{"formula": "gas-phase dissociative ionization e⁻ + Ru(CO)4(NCMe) → Ru(CO)3(NCMe) + CO⁺ + 2 e⁻", "case": "NCMe: acetonitrile", "xc": "PBE0-D3(BJ)//ωB97X-D3(BJ)", "remark": "not checked against measurements", "thermodynamic energy threshold E_thr at 0 K [eV]": 15.21}
{"formula": "the gas-phase dissociative electron attachment e⁻ + SnMe(SiH3) → SnMe⁻ + SiH3", "xc": "r2SCAN-D4//ωB97X-D3(BJ)", "remark": "not checked against measurements", "thermodynamic energy threshold E_thr at 0 K [eV]": 1.01}
{"formula": "gas-phase dissociative ionization e⁻ + Pt(MeCp)Me2 → Pt(MeCp)Me⁺ + CH3 + 2 e⁻", "xc": "B2GP-PLYP-D3(BJ)//ωB97X-D3(BJ)", "remark": "not checked against measurements", "thermodynamic energy threshold E_thr at 0 K [eV]": 9.32}
{"formula": "the gas-phase dissociative ionization e⁻ + Ru(cod)(CO) → Ru(cod) + CO⁺ + 2 e⁻", "case": "cod: 1,5-cyclooctadiene", "xc": "PBE0-D3(BJ)//ωB97X-D3(BJ)", "remark": "not checked against measurements", "thermodynamic energy threshold E_thr at 0 K [eV]": 15.82}
{"formula": "dissociative electron attachment to gas-phase PO2H yielding P(O)H⁻ + O", "xc": "CCSD(T)//ωB97X-D3(BJ)", "remark": "not checked against measurements", "thermodynamic energy threshold E_thr at 0 K [eV]": 4.76}
{"formula": "gas-phase dissociative electron attachment e⁻ + HfCp(NMe2) → Hf(NMe2) + Cp⁻", "xc": "ωB97M-V//ωB97X-D3(BJ)", "remark": "not checked against measurements; spin-contaminated", "thermodynamic energy threshold E_thr at 0 K [eV]": 2.40}
{"formula": "gas-phase dissociative electron attachment e⁻ + Cu(dmap) → Cu⁻ + dmap", "case": "dmap: 1-dimethylamino-2-propoxo", "xc": "ωB97M-V//ωB97X-D3(BJ)", "remark": "not checked against measurements", "thermodynamic energy threshold E_thr at 0 K [eV]": 2.03}
{"formula": "the gas-phase ion-pair formation e⁻ + CHClBr2 → CHClBr⁺ + Br⁻ + e⁻", "xc": "PBE0-D3(BJ)//ωB97X-D3(BJ)", "remark": "not checked against measurements", "thermodynamic energy threshold E_thr at 0 K [eV]": 7.41}